DFT results

[r2SCAN+rVV10] amorphous Ta2O5 with 4.7×10¹⁴ OH/cm², reaction O-H* + Zr(NEtMe)4 → O-Zr(NEtMe)3* + HNEtMe (first ligand exchange), 1.27 nm² supercell (remark: one patch of a glass that a learned potential made): length of the new Zr-O bond in the product = 2.02 Å